Formula  Symmetry  Theory  Result
ReAgF<sub>6</sub>  R-3, rhombohedral  r2SCAN  elastic stiffness constant C<sub>11</sub> 22.2 GPa; elastic stiffness constant C<sub>12</sub> 9.1 GPa; elastic stiffness constant C<sub>13</sub> 13.2 GPa; elastic stiffness constant C<sub>33</sub> 19.1 GPa; elastic stiffness constant C<sub>44</sub> 10.6 GPa; elastic stiffness constant C<sub>14</sub> -4.9 GPa
Y6AsP3Se2  C2/m  r2SCAN  elastic stiffness constant C<sub>44</sub> 86.0 GPa; elastic stiffness constant C<sub>55</sub> 52.3 GPa; elastic stiffness constant C<sub>66</sub> 47.6 GPa; elastic stiffness constant C<sub>15</sub> 18.3 GPa; elastic stiffness constant C<sub>25</sub> -9.7 GPa; elastic stiffness constant C<sub>35</sub> -6.8 GPa